DFT results

With r2SCAN+rVV10, we obtain for the reaction aniline → NHPh* + H* (dissociative adsorption) on adsorbate-free W(110) (1.13 nm² cell) a QTAIM (Bader) charge of the reacting N atom at the transition state of -1.19 e and a QTAIM (Bader) charge of the reacting H atom at the transition state of 0.02 e.